Computed values

ωB97M-V//ωB97X-D3(BJ) gives gaseous B(NH2)(NHtBu) (name: amido(tert-butylamido)boron) (remark: not checked against measurements) an adiabatic IP of 5.11 eV.

CCSD(T)//ωB97X-D3(BJ) predicts that gaseous SiMe2(OEt)2 (name: diethoxydimethylsilane) (remark: not checked against measurements) has an adiabatic IP of 9.23 eV.

ωB97M-V//ωB97X-D3(BJ) predicts that gaseous W(CO)4(py) (name: tetracarbonyl(pyridine)tungsten) (remark: not checked against measurements; far from the other functionals) has an adiabatic IP of 6.74 eV.

B2GP-PLYP-D3(BJ)//ωB97X-D3(BJ) predicts that gaseous Te(NEt2)(OH) (name: (diethylamido)(hydroxo)tellurium) (remark: not checked against measurements; the ion is at best metastable) has an adiabatic IP of 7.29 eV.

ωB97M-V//ωB97X-D3(BJ) gives gaseous SeMe(NEt2) (name: (diethylamido)(methyl)selenium) (remark: not checked against measurements; the ion is at best metastable) an adiabatic IP of 7.15 eV.

ωB97M-V//ωB97X-D3(BJ) predicts that gaseous GaF3(NCMe) (name: (acetonitrile)trifluorogallium) (remark: not checked against measurements; unsure, as CCSD(T) disagrees) has an adiabatic IP of 11.75 eV.

ωB97M-V//ωB97X-D3(BJ) predicts that gaseous Sc(iPr)2 (name: diisopropylscandium) (remark: not checked against measurements) has an adiabatic ionisation potential (AIP) for forming the rearranged cation of 4.72 eV.

B2GP-PLYP-D3(BJ)//ωB97X-D3(BJ) gives gaseous NiCl2(tmeda) (name: dichloro(tetramethylethylenediamine)nickel) (remark: not checked against measurements; a ground state's spin is unsure) an adiabatic IP of 8.37 eV.

CCSD(T)//ωB97X-D3(BJ) gives gaseous NiCl2(SMe2) (name: dichloro(dimethyl sulfide)nickel) (remark: not checked against measurements; a ground state's spin is unsure) an adiabatic IP of 9.16 eV.

CCSD(T)//ωB97X-D3(BJ) gives gaseous NbCl5(AsH3) (name: (arsine)pentachloroniobium) (remark: not checked against measurements; DFT may falsely share the charge between the ion's pieces) an adiabatic ionisation energy (cation relaxes to weakly associated fragments) of 9.23 eV.

B2GP-PLYP-D3(BJ)//ωB97X-D3(BJ) predicts that gaseous MnCp(CO)(SMe2) (name: carbonyl(cyclopentadienyl)(dimethyl sulfide)manganese) (remark: not checked against measurements; spin-contaminated; a ground state's spin is unsure) has an adiabatic IP of 5.28 eV and an adiabatic electron affinity (AEA) with the anion as a loose complex of fragments of 0.06 eV.

r2SCAN-D4//ωB97X-D3(BJ) gives gaseous Co(CF3)(CO)3 (name: tricarbonyl(trifluoromethyl)cobalt) (remark: not checked against measurements; a ground state's spin is unsure) an adiabatic IP of 8.30 eV and an electron affinity at the fixed neutral geometry of 1.67 eV.

r2SCAN-D4//ωB97X-D3(BJ) gives gaseous VCl3(NiPr2) (name: trichloro(diisopropylamido)vanadium) (remark: not checked against measurements; the double hybrid and the other functionals disagree; the ion is at best metastable) an adiabatic IP of 7.61 eV.

ωB97M-V//ωB97X-D3(BJ) predicts that gaseous TiH(vinyl)2 (name: hydridodivinyltitanium) (remark: not checked against measurements) has an adiabatic IP of 6.91 eV.

r2SCAN-D4//ωB97X-D3(BJ) predicts that gaseous BCl2(NiPr2) (name: dichloro(diisopropylamino)borane) (remark: not checked against measurements) has an adiabatic IP of 8.24 eV.